First-principles data

Crystal	Case	Theory	Remark	Result
cleavage of the Ge–O bond by aqueous F⁻ in the GeH2(SiH3)-OH cluster model of SiGe	3 further explicit waters, etchant at 1 mol/L, associative path	ωB97M-V/SMD//B3LYP-D4	this method missed its lab check; no saddle was found, so a constrained structure stands in for it	electronic energy of TS1 (Ge–F bond formation) relative to the isolated reactants -0.4 kJ mol⁻¹; electronic energy of the second transition state (Ge–O bond breaking with hydrogen transfer) with respect to the isolated reactants 31.1 kJ mol⁻¹
HO2⁻ oxidation of the Si-Si bond in SiF3-Si(SiH3)2GeH3, a cluster model of SiGe, in water	3 further explicit waters, etchant at 1 mol/L, multistep oxidation	ωB97M-V/SMD//B3LYP-D4	this method missed its lab check; no saddle was found, so a constrained structure stands in for it	electronic energy of TS1 (Si–O bond formation) relative to the isolated reactants -37.2 kJ mol⁻¹
Si–Si bond oxidation by H2O2 in the presence of HF in water (SiH(SiH3)F-SiH3 cluster model of Si)	3 further explicit waters, etchant at 1 mol/L, its parts already together, multistep oxidation	ωB97M-V/SMD//B3LYP-D4	this method missed its lab check	electronic energy change from the isolated reactants to the first TS (silicon–oxygen bond formation and hydrogen transfer) 0.8 kJ mol⁻¹; E_elec rel. to isolated reactants (INT, adduct) -9.3 kJ mol⁻¹; electronic energy of the second transition state relative to the separated reactants (2 Si-O bonds form, Si-Si breaks and O-O breaks) 28.6 kJ/mol; electronic energy change from the isolated reactants to the product complex -581.6 kJ mol⁻¹
reaction of Si(NH2)F2-N(SiH3)2 (Si3N4 cluster model) with two HF in water to break the Si–N bond	3 further explicit waters, etchant at 1 mol/L, its parts already together, associative path	ωB97M-V/SMD//B3LYP-D4	this method missed its lab check; no saddle was found, so a constrained structure stands in for it	electronic energy of TS1 (Si–F bond formation) relative to the isolated reactants -20.8 kJ mol⁻¹
the aqueous cleavage of the Ge-Ge bond of GeH2(OH)-GeH3 (a cluster model of germanium) by F⁻ with NH4⁺	3 further explicit waters, etchant at 1 mol/L, its parts already together, associative path	ωB97M-V/SMD//B3LYP-D4	this method missed its lab check; no saddle was found, so a constrained structure stands in for it	electronic energy of TS1 (Ge–F bond formation) relative to the isolated reactants -6.6 kJ mol⁻¹
aqueous cleavage of the Ge-O bond of GeH2(GeH3)-OH (a cluster model of germanium) by acid hydrolysis with H3O⁺	3 further explicit waters, etchant at 1 mol/L, associative path	ωB97M-V/SMD//B3LYP-D4	this method missed its lab check; no saddle was found, so a constrained structure stands in for it	electronic energy of TS1 (Ge–O bond formation) relative to the isolated reactants -31.1 kJ mol⁻¹; ΔE_elec of the Ge–O bond-breaking transition state TS2 vs. separated reactants -30.4 kJ mol⁻¹
aqueous cleavage of the Si-Sb bond of SiH2(OH)-SbH2 (a cluster model of antimony-doped silicon) by F⁻ with NH4⁺	3 further explicit waters, etchant at 1 mol/L, its parts already together, associative path	ωB97M-V/SMD//B3LYP-D4	this method missed its lab check; the vibrations don't confirm a saddle	electronic energy of TS1 (Si–F bond formation) relative to the isolated reactants -19.5 kJ mol⁻¹
reaction in which ClO⁻ in water oxidizes the silicon–silicon bond of the Si model cluster SiF3-SiH3	3 further explicit waters, etchant at 1 mol/L, multistep oxidation	ωB97M-V/SMD//B3LYP-D4	this method missed its lab check; no saddle was found, so a constrained structure stands in for it	electronic energy change from the isolated reactants to the first TS (silicon–oxygen bond formation and hydrogen transfer) -30.1 kJ mol⁻¹